{"compound": "CsTh2S3", "space_group": "P-3m1, trigonal", "method": "r2SCAN", "formation energy from the elements [eV per atom]": -2.01}
{"compound": "KHg2", "space_group": "P6/mmm, hexagonal", "method": "r2SCAN+rVV10", "formation energy from the elements [eV per atom]": -0.27, "measured": "KHg2 (Imma): formation enthalpy = -0.289 eV/atom (298 K)"}
{"compound": "Sc2CuBe3", "space_group": "R-3m", "method": "r2SCAN", "formation energy from the elements [eV per atom]": -0.16}
{"compound": "Ge2P2S6", "space_group": "R-3, rhombohedral", "method": "r2SCAN+rVV10", "formation energy from the elements [eV per atom]": -0.16}
{"compound": "CsNaLi3Cl5", "space_group": "Amm2, orthorhombic", "method": "r2SCAN", "formation energy from the elements [eV per atom]": -2.08}
{"compound": "SrCaSn2S4", "space_group": "P4mm", "method": "r2SCAN", "formation energy from the elements [eV per atom]": -1.40}
{"compound": "chalcopyrite LiAlTe2", "method": "r2SCAN+rVV10", "formation energy from the elements [eV per atom]": -0.83}
{"compound": "Li2HgSn", "space_group": "F-43m, cubic", "method": "r2SCAN", "formation energy from the elements [eV per atom]": -0.35}
{"compound": "marcasite-type OsP2", "space_group": "Pnnm, orthorhombic", "method": "r2SCAN", "formation energy from the elements [eV per atom]": -0.61, "measured": "formation enthalpy = -31.5 kcal/mol (298 K)"}
{"compound": "La2Hg2Cd12Zn3", "space_group": "R-3m, rhombohedral", "method": "r2SCAN", "formation energy from the elements [eV per atom]": -0.22}
{"compound": "BiInSe3", "space_group": "R3m, rhombohedral", "method": "HSE06+D3", "formation energy from the elements [eV per atom]": -0.53}
{"compound": "Ca3GeSe4", "space_group": "R3m, rhombohedral", "method": "r2SCAN+rVV10", "formation energy from the elements [eV per atom]": -1.80}